Computed values

| formula | space group | case | theory | remark | ΔEf [eV per atom] |
|---|---|---|---|---|---|
| CaGe₃ | No. 139 | - | HSE | doubtful: it includes the strain energy of another functional's geometry | -0.2 |
| Fr₂PoCl₄Br₂ | No. 139 | - | HSE | - | -1.4 |
| Ru₃VSi₂ | No. 123 | - | r²SCAN | doubtful: it includes the strain energy of another functional's geometry | -0.6 |
| Ca₃Sb₂P | No. 173 | - | r²SCAN | - | -1.1 |
| Ni₂PtPdSiGe | No. 11 | - | N12 | doubtful: it includes the strain energy of another functional's geometry | -0.7 |
| Cd₃Mg₂STe₄ | No. 8 | - | HSE | - | -0.8 |
| MnSc₂Mg₂S₆ | No. 12 | - | r²SCAN | - | -1.8 |
| Zn₈S₆TeSe | No. 6 | - | SevenNet-0 (machine-learned potential) | - | -0.7 |
| RhPoAt | No. 12 | two-dimensional crystal, 1 ML | r²SCAN+D3(BJ) | - | -0.2 |
| GeSi₃C₃Sn | No. 156 | - | r²SCAN | - | 0.4 |
| LiLuTe2 | P-3m1 | - | HSE | - | -1.5 |
| WTaB | No. 127 | - | r²SCAN | - | -0.5 |
| SnZnAgCuS₄ | No. 4 | - | LDA | doubtful: it includes the strain energy of another functional's geometry | -0.5 |
| TlHgCl | No. 129 | - | WC | doubtful: it includes the strain energy of another functional's geometry | -0.6 |
| MoNbS₄ | No. 59 | - | rev-vdW-DF2 | - | -1.1 |
| MoTiHf₆C₆N₂ | No. 44 | - | MS-PBEl | - | -1.0 |
| Ti₃ZrLa₄Si₄ | No. 121 | - | GGA-PBEsol | - | -0.6 |
| In₆NiCo | No. 31 | - | r²SCAN | - | -0.1 |
| Sc3PtNi2 | P4/mmm | - | HSE | doubtful: it includes the strain energy of another functional's geometry | -0.8 |
| Fe6AlGa2B6 | C2/m | - | r²SCAN | - | -0.2 |
| WMo2ReSe8 | Pm | sheet, 1 layer | optB86b-vdW | doubtful: it includes the strain energy of another functional's geometry | -0.4 |
| Ti4Au4AlIn3 | Imm2 | - | SevenNet-0 (machine-learned potential) | - | -0.4 |
| VTa₃N₄ | No. 187 | - | SevenNet-0+D3(BJ) (machine-learned potential) | - | -1.1 |
| Co₈Mn | No. 139 | - | r²SCAN | - | 0.0 |
| Pt₅MoV₄ | No. 123 | - | HSE | doubtful: it includes the strain energy of another functional's geometry | -0.6 |
| Ru₆Mo | No. 12 | - | r²SCAN | - | 0.1 |
| Ga₄Se₃S | No. 8 | two-dimensional crystal, 1 ML | PBEsol+D3 | doubtful: it includes the strain energy of another functional's geometry | -0.5 |
| BaMgAu | P-62m | - | GGA-PBEsol | - | -0.5 |
| AgRu₂Y₄ | No. 166 | - | r²SCAN+SOC | doubtful: it includes the strain energy of another functional's geometry | -0.3 |
| Au6Sn2BiSb3 | Amm2 | - | GGA-PBEsol | - | -0.1 |
| Ba2SrPd | Immm | - | SG4 | doubtful: it includes the strain energy of another functional's geometry | -0.3 |
| Pb₃Sn₄InCo₄ | No. 38 | - | r²SCAN | - | 0.2 |